Computed values

LaMg5Ir2 [Immm] by r2SCAN -> volume per atom 21.2 Å³ per atom
Ag4TiIr3(SO4)8 [P-1] by r2SCANh -> crystallographic density D_x 4.99 g/cc, signed distance to the hull of all other phases (positive above) 8 meV atom⁻¹
Fe2CoGa [F-43m], neutral Fe vacancy defect, Fe-rich chemical potentials by r2SCAN -> formation energy 0.22 eV
ditantalum nitride(11-21) [P-31m] by RPBE -> H adsorption energy (RPBE) -1.06 eV
aluminum monoselenide [R3m] by r2SCAN -> shear modulus G 14 GPa, modulus of elasticity in tension 35 GPa
CaCdSe2 [P-4m2] by r2SCAN+rVV10 -> depth of the in-gap state of the self-trapped hole 0.55 eV, stabilisation energy of the self-trapped hole relative to the delocalised hole 0.12 eV
LiHg3(20-21) [P63/mmc] by PBEsol -> surface energy σ 0.49 J/m^2
MgFeIr [Cmcm] by r2SCAN -> E_form -0.25 eV/atom